First-principles data

r2SCAN+rVV10 + spin-orbit coupling run on Au_Mo in free-standing monolayer 2H-MoTe₂ (remark: such values missed their lab check) finished: ε(+2/+1) − E_v = -0.55 eV, E_c − ε(+2/+1) = 1.59 eV, (+2/+1) transition level referenced to vacuum = -5.50 eV, ε(+1/0) − E_v = 0.01 eV, donor ionization energy (+1/0) = 1.03 eV, (+1/0) transition level referenced to vacuum = -4.94 eV
HSE06 ΔSCF on r2SCAN+rVV10 geometries run on bare α-Al2O3(0001), C atom (bonded to 2 F and C, and to Al of the surface) of intact adsorbed hexafluorobutadiene, coverage 0.73 per nm² (remark: its lab check passed, but had no case like this) finished: E_B(C 1s) (adsorbate-free surface E_vac = 0, calibrated to one experimental line) = 293.16 eV
ωB97M-V//r2SCAN+rVV10 run on α-cristobalite SiO₂(101) surface with 2.4 trimethylsiloxy groups/nm² and 2.4 OH/nm², etch step (*O)Si(CH3)3 + HCl(g) → *OH + SiCl(CH3)3(g) (HCl breaking the last Si-O back bond), 1.63 nm² surface cell (remark: not checked against measurements) finished: energy of adsorption before the reaction step (negative if bound) = -0.44 eV, energy of the separated products relative to the separated reactants = 0.11 eV, reaction energy with products still adsorbed, relative to the separated reactants = -0.41 eV, energy change on desorption of the gaseous product = 0.52 eV
HSE06 on r2SCAN geometries run on non-crystalline In–Ga–Zn oxide with [In]:[Ga]:[Zn] = 2:2:1, O atom (bonded to 3 Ga at 1.84 to 1.89 Å), pristine, quenched model 6 (remark: such values missed their lab check; a learned potential made the glass) finished: nuclear quadrupole coupling constant C_Q of ¹⁷O = 4.83 MHz
PBEsol on HSE06 geometries run on β-Si₃N₄ [P6₃/m, #176], substitutional arsenic impurity at the silicon site, charge -2, spin 1/2, about C1 symmetry, nucleus: Si with 4 N at 1.64 to 1.78 Å, 3.54 Å from the atom with the most spin (remark: this charge is never the stable one) finished: atomic spin population (Voronoi partitioning) = 0.016 electrons
LDA on r2SCAN+rVV10 geometries run on 180° domain wall on (010) in ferroelectric orthorhombic Pca2_1 HfO₂ with N substituted for O at the wall, with the tetragonal pattern kept and the polar layers in register, at -1% biaxial strain across the polar axis, charge -1, defect at (0.25, 0.25, 0.25) of the non-polar parent's cell, 4-fold O site, one defect per 53 Å² of wall, wall moving with oxygen staying in its cation tetrahedron (remark: not checked against measurements; uncorrected for its images' field, which can attract the wall) finished: energy barrier for the domain wall to step through the defect in the easier direction = 0.162 eV, energy barrier for the domain wall to step through the defect in the harder direction = 0.399 eV, ΔE_barrier for the DW to pass the defect, overall, easier direction = 0.401 eV, largest overall uphill energy for the domain wall to get past the defect, harder of the two directions = 0.404 eV
ωB97M(2)//PBE0-D3(BJ) run on gas-phase reaction SnCl3(OEt) → SnCl2(OEt) + Cl finished: DH_298 (bond dissociation enthalpy) = 355.6 kJ/mol
DFT-r2SCAN run on amorphous InGaZnO4 of low density (5.53 g/cm³), H atom (of a hydroxyl; nearest O at 1.002 and 1.59 Å; its O has Zn at 1.91 Å (which has 4 O), Zn at 1.97 Å (3 O)) at interstitial H (charge -1; as a hydroxyl; nearest metals Zn at 2.4 Å, Zn at 2.5 Å, Zn at 2.7 Å, In at 3.2 Å and Ga at 3.3 Å) (remark: such values missed their lab check, which had only other elements; a learned potential made the glass; it may ionize in a larger cell; metals trap two of the electrons, and in HSE06 such forms are almost never as stable as charge +1; includes a lasting rearrangement of the glass) finished: quadrupolar coupling C_Q(²H) = 0.188 MHz, EFG asymmetry parameter η = 0.06
ωB97X-D3(BJ) run on gaseous AlClBr⁻, singlet, anion of: bromochloroaluminium finished: zero-point energy E_ZP = 0.048 eV
rev-vdW-DF2//r2SCAN+rVV10 run on a-WO₃ with 4.1 OH/nm² (W native oxide model), bis(acetylacetonato)dioxomolybdenum adsorbed, 1.46 nm² supercell (remark: not checked against measurements; one patch of a glass that a learned potential made) finished: adsorption energy for molecular (undissociated) adsorption, negative if favourable = -1.32 eV
DFT-PBEsol run on cubic Ir [Fm3̄m, #225], open step edge parallel to [112̄] between (111) terraces, unreconstructed monatomic step, vicinal (132) surface, terrace width 5.4 Å, Ir atom with coordination number 9 (cutoff 3.25 Å) finished: displacement Δz from the ideal bulk site along the outward normal of the vicinal surface = -0.06 Å, average change from bulk in the lengths of bonds to neighboring atoms = -1.4 %, occupied d-band center relative to the Fermi level = -3.28 eV
HISS run on a-InGaZnO (In:Ga:Zn = 1:3:2) with one O atom replaced by F, O site with O–Ga bonds of 1.87, 1.87 and 1.88 Å before defect formation, ε_F at the CBM, μ = ½E(F₂) and ½E(O₂) (remark: a learned potential made the glass; not checked against measurements; one site in one model) finished: formation energy in charge state +1 = 0.89 eV, formation energy in charge state -1 = 1.59 eV
DFT-PBEsol run on wurtzite-structure GaN with 41.7% of its cation sites occupied by Y, cell and ions relaxed to zero stress, one Ga₂₈Y₂₀N₄₈ SQS cell, single ferroelectric domain (remark: the same calculation in r2SCAN+rVV10 missed its lab check) finished: piezoelectric charge coefficient (d33) = 26.6 pm/V, piezoelectric charge coefficient (d31) = -11.3 pm/V, piezoelectric charge coefficient (d15) = -6.4 pm/V, effective d33,f of a film clamped by its substrate, along c = 11.87 pm/V
transition-state theory with Eckart tunneling on ωB97M-V//ωB97X-D3(BJ) run on gas-phase reaction SiCl3(CH2CH2CH3) + Si(OCH3)(OSiH3)3 → Si(OSiH3)3(OSiCl2(CH2CH2CH3)) + CH3Cl, second reactant: a molecular model of a methoxy group; surface modeled: silica (remark: not checked against measurements) finished: base-10 logarithm of the high-pressure-limit probability of reaction per collision at 100 °C = -39.8, base-10 logarithm of the high-pressure-limit probability of reaction per collision at 200 °C = -33.1, base-10 logarithm of the high-pressure-limit probability of reaction per collision at 300 °C = -28.6, base-10 logarithm of the high-pressure-limit probability of reaction per collision at 400 °C = -25.5
r2SCAN+rVV10 run on hydroxylated monoclinic ZrO2(001), with 7.5 bridging OH per nm², reaction O-H* + HfCp(NMe2)3 → O-Hf(C5H5)(NMe2)2* + HNMe2 (first ligand exchange), 1.07 nm² supercell (remark: a ligand has slipped in that state) finished: ZPE contribution to the adsorption energy of the intact reactant = 0.01 eV
PBE0-D3(BJ)//ωB97X-D3(BJ) run on gas-phase ligand exchange ZnCl2 + Zn(C2H5)2 → Zn(C2H5)Cl + Zn(C2H5)Cl (remark: not checked against measurements) finished: ΔH_r(T = 298 K) = -38.2 kJ/mol